First-principles data

| compound | system | method | remark | result |
|---|---|---|---|---|
| (0001) face of bare ruthenium | ordered monolayer of the carboxylic acid C12H24O2 (R-COOH → RCOO* + ½ H2, R = undecyl) | rev-vdW-DF2 | this kind of calculation missed its lab check | surface density that minimises the energy per adsorbed molecule (3.97, 4.54 and 5.29 compared) 4.54 molecules/nm² |
| (110) face of bare tungsten | ordered monolayer of the thiol C2H6S (R-SH → RS* + ½ H2, R = ethyl) | optB88-vdW on rev-vdW-DF2 geometries | this kind of calculation missed its lab check | surface density that minimises the energy per adsorbed molecule (3.54, 4.04 and 4.72 compared) 3.54 molecules/nm² |
| bare rutile SnO2(110) | ordered monolayer of the thiol C12H26S (R-SH → RS* + H*, R = dodecyl, H* on a surface anion) | optB88-vdW on rev-vdW-DF2 geometries | this kind of calculation missed its lab check; sensitive to the slab's thickness; at one density or more, the slab's gap closes, so charge may pass between its sides | surface density that minimises the energy per adsorbed molecule (2.33, 3.11 and 4.66 compared) 2.33 molecules/nm² |
| (0001) face of bare cobalt | ordered monolayer of the alkyne C6H10 (R-C≡CH → RCC* + ½ H2, R = butyl) | optB88-vdW on rev-vdW-DF2 geometries | this kind of calculation missed its lab check | surface density that minimises the energy per adsorbed molecule (3.81, 4.76 and 5.44 compared) 4.76 molecules/nm² |
| pristine (101) face of TiO2 in the anatase structure | ordered monolayer of the phosphonic acid C2H7O3P (R-PO(OH)2 → RPO3H* + H*, R = ethyl, H* on a surface anion) | r2SCAN+rVV10 on rev-vdW-DF2 geometries | this kind of calculation missed its lab check; at one density or more, protons moved, so the layer isn't quite the equation's product | surface density that minimises the energy per adsorbed molecule (2.58, 3.45 and 5.17 compared) 2.58 molecules/nm² |
| hydroxylated α-Al2O3(0001), with 15.3 bridging OH per nm² | ordered monolayer of the silanetriol C4H12O3Si (O-H* + R-Si(OH)3 → O-Si(OH)2R* + H2O, R = butyl) | optB88-vdW on rev-vdW-DF2 geometries | this kind of calculation missed its lab check; the silanes aren't cross-linked | grafting density σ with the lower energy per molecule (tested at 3.41 and 5.11) 3.41 molecules/nm² |
| (110) face of bare molybdenum | ordered monolayer of the phosphonic acid C4H11O3P (R-PO(OH)2 → RPO3H* + ½ H2, R = butyl) | rev-vdW-DF2 | this kind of calculation missed its lab check | surface density that minimises the energy per adsorbed molecule (3.58, 4.09 and 4.77 compared) 4.77 molecules/nm² |
| (111) face of bare copper | ordered monolayer of the phosphonic acid C6H7O3P (R-PO(OH)2 → RPO3* + H2, R = phenyl) | rev-vdW-DF2 | this kind of calculation missed its lab check; at one density or more, includes a rearrangement of the surface; at one density or more, without spin, though the layer may be magnetic | surface density that minimises the energy per adsorbed molecule (3.64, 4.55 and 5.21 compared) 4.55 molecules/nm² |
| clean monoclinic ZrO2(-111) | ordered monolayer of the thiol C10H5F17S (R-SH → RS* + H*, R = 1H,1H,2H,2H-perfluorodecyl, H* on a surface anion) | optB88-vdW on rev-vdW-DF2 geometries | this kind of calculation missed its lab check; at one density or more, protons moved, so the layer isn't quite the equation's product | grafting density σ with the lower energy per molecule (tested at 2.25 and 3.38) 2.25 molecules/nm² |
| clean AlN(10-10) surface | ordered monolayer of the thiol C12H26S (R-SH → RS* + H*, R = dodecyl, H* on a surface anion) | r2SCAN+rVV10 on rev-vdW-DF2 geometries | this kind of calculation missed its lab check | surface density that minimises the energy per adsorbed molecule (2.59, 3.24 and 4.32 compared) 2.59 molecules/nm² |
| bare Pt(111) | ordered monolayer of the thiol C11H24S (R-SH → RS* + ½ H2, R = undecyl) | rev-vdW-DF2 | this kind of calculation missed its lab check | surface density that minimises the energy per adsorbed molecule (3.75, 4.28 and 5 compared) 3.75 molecules/nm² |
| clean monoclinic WO3(001) | ordered monolayer of the carboxylic acid C9H18O2 (R-COOH → RCOO* + H*, R = octyl, H* on a surface anion) | optB88-vdW on rev-vdW-DF2 geometries | this kind of calculation missed its lab check; at one density or more, protons moved, so the layer isn't quite the equation's product | grafting density σ with the lower energy per molecule (tested at 1.84 and 3.69) 3.69 molecules/nm² |